First-principles data

r2SCAN gives ScMg$_5$Pd$_4$ in #123 a formation energy of -0.6 eV per atom.